Computed values

aqueous cleavage of the Si-F bond of Si(OSiH3)2(OH)-F (a cluster model of fluorinated SiO2) by OH⁻, 3 further explicit waters, etchant at 1 mol/L, associative path by LC-ωPBE-D3(BJ)/SMD//B3LYP-D4 (remark: this method missed its lab check) → Gibbs energy of the reactant complex relative to the separated reactants (25 °C) -25.0 kJ/mol, Gibbs energy of the first transition state relative to the separated reactants (Si-O forms and 2 H transfers, 25 °C) 39.9 kJ/mol, Gibbs energy of the intermediate relative to the separated reactants (adduct, 25 °C) -19.2 kJ/mol, Gibbs energy of the second transition state relative to the separated reactants (Si-F breaks, 25 °C) -7.5 kJ/mol, Gibbs energy of the product complex relative to the separated reactants (25 °C) -31.5 kJ/mol
aqueous cleavage of the Si-O bond of SiF-O at a corner of the cage Si4O6, whose other corners bear H (a cluster model of SiO2) by acid hydrolysis with H3O⁺, 3 further explicit waters, etchant at 1 mol/L, associative path by LC-ωPBE-D3(BJ)/SMD//B3LYP-D4 (remark: this method missed its lab check; probably too high, as the hydronium must stay beside the bond) → Gibbs energy of the reactant complex relative to the separated reactants (25 °C) 38.2 kJ/mol, Gibbs energy of the first transition state relative to the separated reactants (Si-O forms and H transfer, 25 °C) 61.3 kJ/mol, Gibbs energy of the first intermediate relative to the separated reactants (adduct, 25 °C) 51.2 kJ/mol, Gibbs energy of the second transition state relative to the separated reactants (Si-O forms and H transfer, 25 °C) 64.3 kJ/mol, Gibbs energy of the second intermediate relative to the separated reactants (adduct, 25 °C) 47.2 kJ/mol, Gibbs energy of the third transition state relative to the separated reactants (H transfer, 25 °C) 48.7 kJ/mol
Sn–O bond cleavage in Sn(OH)3-OSn(OH)3 (a cluster model of SnO2) by HF in aqueous solution, no further explicit waters, etchant at 1 mol/L, a path on which the metal first binds the new group by r²SCAN-D4/SMD//B3LYP-D4 (remark: this method missed its lab check; includes the metal's uptake of water; the metal may hold too few waters; forms with a further bridge, which can be much lower, were left out) → Gibbs energy of the reactant complex relative to the separated reactants (25 °C) -7.7 kJ/mol, Gibbs energy of the first intermediate relative to the separated reactants (with the bond whole and a new group other than water on the metal, 25 °C) -59.9 kJ/mol, Gibbs energy of the second transition state relative to the separated reactants (H transfer, 25 °C) -3.1 kJ/mol, Gibbs energy of the second intermediate relative to the separated reactants (with the bond whole and a new group other than water on the metal, 25 °C) -54.2 kJ/mol, Gibbs energy of the third transition state relative to the separated reactants (Sn-O breaks, 25 °C) -9.6 kJ/mol, Gibbs energy of the product complex relative to the separated reactants (25 °C) -15.0 kJ/mol
Si-N bond-breaking reaction in wet etching of silicon nitride (modeled as a Si(NH2)3-NH2 cluster) by aqueous HF2⁻ with NH4⁺, 3 further explicit waters, etchant at 1 mol/L, its parts already together, associative path by LC-ωPBE-D3(BJ)/SMD//B3LYP-D4 (remark: this method missed its lab check) → Gibbs energy of the reactant complex relative to the separated reactants (25 °C) 5.1 kJ/mol, Gibbs energy of the first transition state relative to the separated reactants (Si-F forms, 25 °C) 22.4 kJ/mol, Gibbs energy of the first intermediate relative to the separated reactants (adduct, 25 °C) -31.5 kJ/mol, Gibbs energy of the second transition state relative to the separated reactants (H transfer, 25 °C) -20.3 kJ/mol, Gibbs energy of the second intermediate relative to the separated reactants (adduct, 25 °C) -37.4 kJ/mol, Gibbs energy of the third transition state relative to the separated reactants (Si-N breaks, 25 °C) -10.8 kJ/mol
H2PO4⁻-mediated Si–O bond scission in the SiO2 model cluster Si(OH)3-OSi(OH)3 in water, 3 further explicit waters, etchant at 1 mol/L, associative path by PBE0-D3(BJ)/SMD//B3LYP-D4 (remark: this method missed its lab check) → Gibbs energy of the reactant complex relative to the separated reactants (25 °C) -19.2 kJ/mol, Gibbs energy of the first transition state relative to the separated reactants (Si-O forms, 25 °C) 40.5 kJ/mol, Gibbs energy of the intermediate relative to the separated reactants (adduct, 25 °C) 31.3 kJ/mol, Gibbs energy of the second transition state relative to the separated reactants (Si-O breaks and H transfer, 25 °C) 49.3 kJ/mol, Gibbs energy of the product complex relative to the separated reactants (25 °C) -13.3 kJ/mol
aqueous oxidation of the Si-H bond of SiH(SiH3)2-H (a cluster model of silicon) by H2O2 with F⁻, 3 further explicit waters, etchant at 1 mol/L, its parts already together, multistep oxidation by ωB97M-V/SMD//B3LYP-D4 (remark: this method missed its lab check) → Gibbs energy of the reactant complex relative to the separated reactants (25 °C) 22.9 kJ/mol, Gibbs energy of the first transition state relative to the separated reactants (Si-F forms, 25 °C) 61.2 kJ/mol, Gibbs energy of the intermediate relative to the separated reactants (adduct, 25 °C) 52.3 kJ/mol, Gibbs energy of the second transition state relative to the separated reactants (H-O forms, Si-H breaks, O-O breaks and H transfer, 25 °C) 125.5 kJ/mol, Gibbs energy of the product complex relative to the separated reactants (25 °C) -387.0 kJ/mol
aqueous cleavage of the Si-O bond of Si(C3H7)(OH)2-OSiH3 (a cluster model of a low-k film or a silane's monolayer) by water (helped by H3PO4), 3 further explicit waters, etchant at 1 mol/L, associative path by ωB97M-V/SMD//B3LYP-D4 (remark: this method missed its lab check) → Gibbs energy of the reactant complex relative to the separated reactants (25 °C) 31.8 kJ/mol, Gibbs energy of the first transition state relative to the separated reactants (Si-O forms, 25 °C) 84.0 kJ/mol, Gibbs energy of the intermediate relative to the separated reactants (adduct, 25 °C) 79.7 kJ/mol, Gibbs energy of the second transition state relative to the separated reactants (Si-O breaks and 2 H transfers, 25 °C) 92.6 kJ/mol, Gibbs energy of the product complex relative to the separated reactants (25 °C) 49.0 kJ/mol
aqueous cleavage of the Si-N bond of Si(OH)3-N(SiH3)2 (a cluster model of silicon nitride) by NH2OH (by its O), 3 further explicit waters, etchant at 1 mol/L, associative path by ωB97M-V/C-PCM//B3LYP-D4 (remark: this method missed its lab check) → Gibbs energy of the reactant complex relative to the separated reactants (25 °C) 12.9 kJ/mol, Gibbs energy of the first transition state relative to the separated reactants (Si-O forms, 25 °C) 51.0 kJ/mol, Gibbs energy of the first intermediate relative to the separated reactants (adduct, 25 °C) 47.9 kJ/mol, Gibbs energy of the second transition state relative to the separated reactants (H transfer, 25 °C) 85.3 kJ/mol, Gibbs energy of the second intermediate relative to the separated reactants (adduct, 25 °C) 58.0 kJ/mol, Gibbs energy of the product complex relative to the separated reactants (25 °C) 2.1 kJ/mol
the aqueous cleavage of the Si-N bond of SiF-NH at a corner of the cage Si4(NH)6, whose other corners bear H (a cluster model of silicon nitride) by HF with H3O⁺, 3 further explicit waters, etchant at 1 mol/L, its parts already together, associative path by LC-ωPBE-D3(BJ)/SMD//B3LYP-D4 (remark: this method missed its lab check) → Gibbs energy of the reactant complex relative to the separated reactants (25 °C) -19.1 kJ/mol, Gibbs energy of the first transition state relative to the separated reactants (Si-F forms and 2 H transfers, 25 °C) -6.1 kJ/mol, Gibbs energy of the intermediate relative to the separated reactants (adduct, 25 °C) -88.0 kJ/mol, Gibbs energy of the product complex relative to the separated reactants (25 °C) -166.7 kJ/mol
aqueous cleavage of the In-O bond of [In(OH)3-OSi(OH)3]⁻ (a cluster model of a silicate of In) by H2O2 (keeping its O-O bond), 3 further explicit waters, etchant at 1 mol/L, a path on which the metal first binds the new group by ωB97M-V/C-PCM//B3LYP-D4 (remark: this method missed its lab check; includes the metal's uptake of water; the metal may hold too few waters; forms with a further bridge, which can be much lower, were left out) → Gibbs energy of the reactant complex relative to the separated reactants (25 °C) -11.7 kJ/mol, Gibbs energy of the first transition state relative to the separated reactants (In-O forms, 25 °C) -8.3 kJ/mol, Gibbs energy of the first intermediate relative to the separated reactants (with the bond whole and a new group other than water on the metal, 25 °C) -14.6 kJ/mol, Gibbs energy of the second transition state relative to the separated reactants (2 H transfers, 25 °C) 20.9 kJ/mol, Gibbs energy of the second intermediate relative to the separated reactants (with the bond whole and a new group other than water on the metal, 25 °C) 9.9 kJ/mol, Gibbs energy of the third transition state relative to the separated reactants (In-O breaks, 25 °C) 22.9 kJ/mol
Si–Si cleavage step in silicon wet etching by aqueous HF2⁻ with NH4⁺ (cluster model Si(SiH3)F2-SiH3), 3 further explicit waters, etchant at 1 mol/L, its parts already together, associative path by LC-ωPBE-D3(BJ)/SMD//B3LYP-D4 (remark: this method missed its lab check) → Gibbs energy of the reactant complex relative to the separated reactants (25 °C) 21.1 kJ/mol, Gibbs energy of the first transition state relative to the separated reactants (Si-F forms, 25 °C) 24.4 kJ/mol, Gibbs energy of the first intermediate relative to the separated reactants (adduct, 25 °C) 2.3 kJ/mol, Gibbs energy of the second intermediate relative to the separated reactants (with the bond broken and a new group on the center, 25 °C) 76.4 kJ/mol, Gibbs energy of the third intermediate relative to the separated reactants (with the bond broken and a new group on the center, 25 °C) 55.0 kJ/mol, Gibbs energy of the product complex relative to the separated reactants (25 °C) -117.3 kJ/mol
the aqueous cleavage of the Si-H bond of Si(SiH3)3-H (a cluster model of silicon) by water (helped by ethylenediamine), 3 further explicit waters, etchant at 1 mol/L, associative path by ωB97M-V/C-PCM//B3LYP-D4 (remark: this method missed its lab check) → Gibbs energy of the reactant complex relative to the separated reactants (25 °C) 29.1 kJ/mol, Gibbs energy of the first transition state relative to the separated reactants (Si-O forms, 25 °C) 70.7 kJ/mol, Gibbs energy of the intermediate relative to the separated reactants (adduct, 25 °C) 58.4 kJ/mol, Gibbs energy of the second transition state relative to the separated reactants (Si-H breaks and H transfer, 25 °C) 91.3 kJ/mol, Gibbs energy of the product complex relative to the separated reactants (25 °C) -19.6 kJ/mol
Si-Si bond oxidation by H2O2 in water (silicon cluster model SiH2(OH)-SiH2F), 3 further explicit waters, etchant at 1 mol/L, multistep oxidation by ωB97M-V/SMD//B3LYP-D4 (remark: this method missed its lab check) → Gibbs energy of the reactant complex relative to the separated reactants (25 °C) 16.2 kJ/mol, Gibbs energy of the intermediate relative to the separated reactants (with the bond whole, 25 °C) 31.6 kJ/mol, Gibbs energy of the second transition state relative to the separated reactants (Si-O forms, Si-Si breaks, O-O breaks and 2 H transfers, 25 °C) 68.0 kJ/mol, Gibbs energy of the product complex relative to the separated reactants (25 °C) -555.0 kJ/mol
H3PO4-induced aluminum–oxygen bond cleavage in [Al(OH)3–OSi(OH)3]⁻ (a molecular model of aluminum silicate) in aqueous medium, 3 further explicit waters, etchant at 1 mol/L, a path on which the metal first binds the new group by r²SCAN-D4/SMD//B3LYP-D4 (remark: this method missed its lab check; includes the metal's uptake of water; the metal may hold too few waters; forms with a further bridge, which can be much lower, were left out) → Gibbs energy of the reactant complex relative to the separated reactants (25 °C) -22.9 kJ/mol, Gibbs energy of the first transition state relative to the separated reactants (Al-O forms, 25 °C) -0.7 kJ/mol, Gibbs energy of the first intermediate relative to the separated reactants (with the bond whole and a new group other than water on the metal, 25 °C) -58.0 kJ/mol, Gibbs energy of the second transition state relative to the separated reactants (2 H transfers, 25 °C) -21.0 kJ/mol, Gibbs energy of the second intermediate relative to the separated reactants (with the bond whole and a new group other than water on the metal, 25 °C) -25.0 kJ/mol, Gibbs energy of the third transition state relative to the separated reactants (Al-O breaks, 25 °C) -13.9 kJ/mol
Si–N bond cleavage by aqueous HF2⁻ in the silicon nitride cluster model SiH(OH)2-NHSiH3, 3 further explicit waters, etchant at 1 mol/L, associative path by PBE0-D3(BJ)/SMD//B3LYP-D4 (remark: this method missed its lab check) → Gibbs energy of the reactant complex relative to the separated reactants (25 °C) 10.5 kJ/mol, Gibbs energy of the first transition state relative to the separated reactants (Si-F forms, 25 °C) 50.0 kJ/mol, Gibbs energy of the first intermediate relative to the separated reactants (adduct, 25 °C) 33.0 kJ/mol, Gibbs energy of the second transition state relative to the separated reactants (2 H transfers, 25 °C) 53.2 kJ/mol, Gibbs energy of the second intermediate relative to the separated reactants (adduct, 25 °C) 1.4 kJ/mol, Gibbs energy of the product complex relative to the separated reactants (25 °C) -24.6 kJ/mol
Hf–O bond cleavage in Hf(OH)3-OHf(OH)3 (a cluster model of HfO2) by H2SO4 in aqueous solution, 3 further explicit waters, etchant at 1 mol/L, its parts already together, a path on which the metal first binds the new group by ωB97M-V/C-PCM//B3LYP-D4 (remark: this method missed its lab check; includes the metal's uptake of water; the metal may hold too few waters; forms with a further bridge, which can be much lower, were left out) → Gibbs energy of the reactant complex relative to the separated reactants (25 °C) -169.0 kJ/mol, Gibbs energy of the first transition state relative to the separated reactants (Hf-O forms, 25 °C) -148.0 kJ/mol, Gibbs energy of the first intermediate relative to the separated reactants (with the bond whole and a new group other than water on the metal, 25 °C) -233.7 kJ/mol, Gibbs energy of the second intermediate relative to the separated reactants (with the bond whole and a new group other than water on the metal, 25 °C) -153.2 kJ/mol, Gibbs energy of the third transition state relative to the separated reactants (Hf-O breaks, 25 °C) -150.1 kJ/mol, Gibbs energy of the product complex relative to the separated reactants (25 °C) -213.8 kJ/mol
aqueous reaction of the OH⁻ ion with SiF3-OB(OH)2 (a model cluster for borosilicate glass) that breaks the Si–O bond, 3 further explicit waters, etchant at 1 mol/L, associative path by LC-ωPBE-D3(BJ)/SMD//B3LYP-D4 (remark: this method missed its lab check) → Gibbs energy of the reactant complex relative to the separated reactants (25 °C) -15.1 kJ/mol, Gibbs energy of the first transition state relative to the separated reactants (Si-O forms and H transfer, 25 °C) 3.2 kJ/mol, Gibbs energy of the first intermediate relative to the separated reactants (adduct, 25 °C) -82.1 kJ/mol, Gibbs energy of the second transition state relative to the separated reactants (Si-O forms, 25 °C) -45.4 kJ/mol, Gibbs energy of the second intermediate relative to the separated reactants (adduct, 25 °C) -60.1 kJ/mol, Gibbs energy of the third transition state relative to the separated reactants (Si-O breaks and 3 H transfers, 25 °C) -25.2 kJ/mol
H3O⁺-assisted Si–O bond scission by HF in the aluminum silicate cluster Si(OH)3-OAl(OH)2(H2O) in water, 3 further explicit waters, etchant at 1 mol/L, its parts already together, associative path by ωB97M-V/C-PCM//B3LYP-D4 (remark: this method missed its lab check; includes the metal's uptake of water; the metal may hold too few waters; forms with a further bridge, which can be much lower, were left out) → Gibbs energy of the reactant complex relative to the separated reactants (25 °C) -53.3 kJ/mol, Gibbs energy of the first transition state relative to the separated reactants (Si-F forms, 25 °C) -8.5 kJ/mol, Gibbs energy of the first intermediate relative to the separated reactants (adduct, 25 °C) -12.0 kJ/mol, Gibbs energy of the second transition state relative to the separated reactants (H transfer, 25 °C) 14.3 kJ/mol, Gibbs energy of the second intermediate relative to the separated reactants (adduct, 25 °C) -28.9 kJ/mol, Gibbs energy of the third transition state relative to the separated reactants (Si-O breaks, 25 °C) -16.1 kJ/mol
OH⁻-mediated Si–O bond scission in the SiO2 model cluster Si(OH)2F-OSi(OH)3 in water, 6 further explicit waters, etchant at 1 mol/L, associative path by ωB97M-V/SMD//B3LYP-D4 (remark: this method missed its lab check) → Gibbs energy of the reactant complex relative to the separated reactants (25 °C) -41.0 kJ/mol, Gibbs energy of the first transition state relative to the separated reactants (Si-O forms and H transfer, 25 °C) -16.1 kJ/mol, Gibbs energy of the intermediate relative to the separated reactants (adduct, 25 °C) -44.8 kJ/mol, Gibbs energy of the second transition state relative to the separated reactants (Si-O breaks, 25 °C) -1.2 kJ/mol, Gibbs energy of the product complex relative to the separated reactants (25 °C) -33.8 kJ/mol
the aqueous cleavage of the Si-Si bond of SiH(GeH3)(SiH3)-SiH3 (a cluster model of SiGe) by F⁻, 3 further explicit waters, etchant at 1 mol/L, associative path by ωB97M-V/SMD//B3LYP-D4 (remark: this method missed its lab check) → Gibbs energy of the reactant complex relative to the separated reactants (25 °C) 37.0 kJ/mol, Gibbs energy of the first transition state relative to the separated reactants (Si-F forms, 25 °C) 55.3 kJ/mol, Gibbs energy of the first intermediate relative to the separated reactants (adduct, 25 °C) 48.1 kJ/mol, Gibbs energy of the second intermediate relative to the separated reactants (with the bond broken and a new group on the center, 25 °C) 101.9 kJ/mol, Gibbs energy of the third transition state relative to the separated reactants (Si-O forms and H transfer, 25 °C) 110.8 kJ/mol, Gibbs energy of the product complex relative to the separated reactants (25 °C) -23.2 kJ/mol
Ge(GeH3)2F-H + H2O2 reaction (Ge–H oxidation, aqueous, Ge cluster model), 3 further explicit waters, etchant at 1 mol/L, multistep oxidation by PBE0-D3(BJ)/SMD//B3LYP-D4 (remark: this method missed its lab check) → Gibbs energy of the reactant complex relative to the separated reactants (25 °C) 24.9 kJ/mol, Gibbs energy of the intermediate relative to the separated reactants (adduct, 25 °C) 67.3 kJ/mol, Gibbs energy of the second transition state relative to the separated reactants (H-O forms, Ge-H breaks and O-O breaks, 25 °C) 132.5 kJ/mol, Gibbs energy of the product complex relative to the separated reactants (25 °C) -359.4 kJ/mol
aqueous cleavage of the Si-F bond of Si(OH)3-F by HO2⁻ (keeping its O-O bond), 3 further explicit waters, etchant at 1 mol/L, associative path by ωB97M-V/SMD//B3LYP-D4 (remark: this method missed its lab check) → Gibbs energy of the reactant complex relative to the separated reactants (25 °C) -20.8 kJ/mol, Gibbs energy of the first transition state relative to the separated reactants (Si-O forms, 25 °C) 10.2 kJ/mol, Gibbs energy of the intermediate relative to the separated reactants (adduct, 25 °C) -21.6 kJ/mol, Gibbs energy of the second transition state relative to the separated reactants (Si-F breaks, 25 °C) 6.5 kJ/mol, Gibbs energy of the product complex relative to the separated reactants (25 °C) -16.9 kJ/mol
ethylenediamine-assisted hydrolysis of the Si–O bond in Si(OSiH3)F2-OSiH3 (SiO2 cluster model) in aqueous solution, 3 further explicit waters, etchant at 1 mol/L, associative path by ωB97M-V/C-PCM//B3LYP-D4 (remark: this method missed its lab check) → Gibbs energy of the reactant complex relative to the separated reactants (25 °C) 25.9 kJ/mol, Gibbs energy of the first transition state relative to the separated reactants (Si-O forms, 25 °C) 32.0 kJ/mol, Gibbs energy of the first intermediate relative to the separated reactants (adduct, 25 °C) 22.7 kJ/mol, Gibbs energy of the second transition state relative to the separated reactants (2 H transfers, 25 °C) 24.3 kJ/mol, Gibbs energy of the second intermediate relative to the separated reactants (adduct, 25 °C) -27.1 kJ/mol, Gibbs energy of the third intermediate relative to the separated reactants (adduct, 25 °C) -1.4 kJ/mol
the aqueous cleavage of the Si-N bond of Si(NHSiH3)3-NH2 (a cluster model of silicon nitride) by HF2⁻ with NH4⁺, 3 further explicit waters, etchant at 1 mol/L, its parts already together, associative path by ωB97M-V/SMD//B3LYP-D4 (remark: this method missed its lab check) → Gibbs energy of the reactant complex relative to the separated reactants (25 °C) 0.9 kJ/mol, Gibbs energy of the first transition state relative to the separated reactants (Si-F forms, 25 °C) 31.2 kJ/mol, Gibbs energy of the intermediate relative to the separated reactants (adduct, 25 °C) -28.4 kJ/mol, Gibbs energy of the second transition state relative to the separated reactants (Si-N breaks, 25 °C) -12.0 kJ/mol, Gibbs energy of the product complex relative to the separated reactants (25 °C) -36.7 kJ/mol
aqueous cleavage of the Si-O bond of SiF-O at a corner of the cage Si4O6, whose other corners bear H (a cluster model of SiO2) by F⁻, 3 further explicit waters, etchant at 1 mol/L, associative path by ωB97M-V/SMD//B3LYP-D4 (remark: this method missed its lab check) → Gibbs energy of the reactant complex relative to the separated reactants (25 °C) 42.9 kJ/mol, Gibbs energy of the intermediate relative to the separated reactants (adduct, 25 °C) -17.1 kJ/mol, Gibbs energy of the second transition state relative to the separated reactants (Si-O breaks, 25 °C) -1.3 kJ/mol, Gibbs energy of the product complex relative to the separated reactants (25 °C) -78.6 kJ/mol
Si-Si cleavage reaction between F⁻(aq) and the Si(SiH3)2(OH)-SiH3 cluster model of silicon, 1 further explicit water, etchant at 1 mol/L, associative path by r²SCAN-D4/SMD//B3LYP-D4 (remark: this method missed its lab check; with so few waters the separated reactants lie too high, so the etchant seems too reactive) → Gibbs energy of the reactant complex relative to the separated reactants (25 °C) -18.9 kJ/mol, Gibbs energy of the first transition state relative to the separated reactants (Si-F forms, 25 °C) 1.7 kJ/mol, Gibbs energy of the first intermediate relative to the separated reactants (adduct, 25 °C) -1.2 kJ/mol, Gibbs energy of the second transition state relative to the separated reactants (Si-Si breaks, 25 °C) 20.3 kJ/mol, Gibbs energy of the second intermediate relative to the separated reactants (with the bond broken and a new group on the center, 25 °C) 8.9 kJ/mol, Gibbs energy of the product complex relative to the separated reactants (25 °C) -81.0 kJ/mol
the aqueous cleavage of the Si-Cl bond of Si(OSiH3)2(OH)-Cl (a cluster model of SiO2 with leftover Cl) by F⁻, 3 further explicit waters, etchant at 1 mol/L, associative path by PBE0-D3(BJ)/SMD//B3LYP-D4 (remark: this method missed its lab check) → Gibbs energy of the reactant complex relative to the separated reactants (25 °C) 18.5 kJ/mol, Gibbs energy of the first transition state relative to the separated reactants (Si-F forms, 25 °C) 33.8 kJ/mol, Gibbs energy of the intermediate relative to the separated reactants (adduct, 25 °C) -2.7 kJ/mol, Gibbs energy of the second transition state relative to the separated reactants (Si-Cl breaks, 25 °C) 2.3 kJ/mol, Gibbs energy of the product complex relative to the separated reactants (25 °C) -48.7 kJ/mol
the aqueous oxidation of the Ge-Si bond of GeH2-Si on an edge of a ten-atom cage cut from silicon and capped with H, as on a (100) face, with Si elsewhere (a cluster model of SiGe) by HO2⁻, 3 further explicit waters, etchant at 1 mol/L, multistep oxidation by ωB97M-V/SMD//B3LYP-D4 (remark: this method missed its lab check) → Gibbs energy of the reactant complex relative to the separated reactants (25 °C) 26.2 kJ/mol, Gibbs energy of the first transition state relative to the separated reactants (Si-O forms, 25 °C) 35.5 kJ/mol, Gibbs energy of the intermediate relative to the separated reactants (with the bond whole, 25 °C) 9.4 kJ/mol, Gibbs energy of the second transition state relative to the separated reactants (Ge-O forms, Ge-Si breaks and O-O breaks, 25 °C) 56.4 kJ/mol, Gibbs energy of the product complex relative to the separated reactants (25 °C) -385.1 kJ/mol
Si–N bond cleavage in Si(NH2)3-N(CH3)SiH3 (a cluster model of SiCN) by HF in aqueous solution, 3 further explicit waters, etchant at 1 mol/L, associative path by LC-ωPBE-D3(BJ)/SMD//B3LYP-D4 (remark: this method missed its lab check) → Gibbs energy of the reactant complex relative to the separated reactants (25 °C) -9.7 kJ/mol, Gibbs energy of the first transition state relative to the separated reactants (Si-F forms, 25 °C) 12.8 kJ/mol, Gibbs energy of the first intermediate relative to the separated reactants (adduct, 25 °C) -37.9 kJ/mol, Gibbs energy of the second intermediate relative to the separated reactants (adduct, 25 °C) 1.0 kJ/mol, Gibbs energy of the third transition state relative to the separated reactants (H transfer, 25 °C) 3.7 kJ/mol, Gibbs energy of the third intermediate relative to the separated reactants (adduct, 25 °C) -12.2 kJ/mol
hydrolytic cleavage of the silicon–oxygen bond of the SiO2 model compound Si(OSiH3)2Cl-OSiH3 by H2O in an aqueous medium, 3 further explicit waters, in pure water, associative path by ωB97M-V/SMD//B3LYP-D4 (remark: this method missed its lab check) → Gibbs energy of the reactant complex relative to the separated reactants (25 °C) 27.7 kJ/mol, Gibbs energy of the first transition state relative to the separated reactants (Si-O forms, 25 °C) 47.2 kJ/mol, Gibbs energy of the first intermediate relative to the separated reactants (adduct, 25 °C) 38.9 kJ/mol, Gibbs energy of the second transition state relative to the separated reactants (H transfer, 25 °C) 67.0 kJ/mol, Gibbs energy of the second intermediate relative to the separated reactants (adduct, 25 °C) 57.6 kJ/mol, Gibbs energy of the third intermediate relative to the separated reactants (adduct, 25 °C) 52.3 kJ/mol
aqueous cleavage of the Si-H bond of Si(OSiH3)(SiH3)(OH)-H (a cluster model of silicon with oxygen) by HF2⁻, 3 further explicit waters, etchant at 1 mol/L, associative path by ωB97M-V/C-PCM//B3LYP-D4 (remark: this method missed its lab check) → Gibbs energy of the reactant complex relative to the separated reactants (25 °C) 23.7 kJ/mol, Gibbs energy of the first transition state relative to the separated reactants (Si-F forms, 25 °C) 40.6 kJ/mol, Gibbs energy of the intermediate relative to the separated reactants (adduct, 25 °C) 30.2 kJ/mol, Gibbs energy of the second transition state relative to the separated reactants (Si-H breaks and H transfer, 25 °C) 44.9 kJ/mol, Gibbs energy of the product complex relative to the separated reactants (25 °C) -80.3 kJ/mol
Si–O cleavage reaction Si(OH)3–OAl(OH)2(H2O) + F⁻ in water (aluminum silicate cluster model), 3 further explicit waters, etchant at 1 mol/L, associative path by r²SCAN-D4/SMD//B3LYP-D4 (remark: this method missed its lab check; includes the metal's uptake of water; the metal may hold too few waters; forms with a further bridge, which can be much lower, were left out) → Gibbs energy of the reactant complex relative to the separated reactants (25 °C) -29.6 kJ/mol, Gibbs energy of the first transition state relative to the separated reactants (Si-F forms, 25 °C) 39.8 kJ/mol, Gibbs energy of the intermediate relative to the separated reactants (adduct, 25 °C) -2.4 kJ/mol, Gibbs energy of the second transition state relative to the separated reactants (Si-O breaks, 25 °C) 3.9 kJ/mol, Gibbs energy of the product complex relative to the separated reactants (25 °C) -23.8 kJ/mol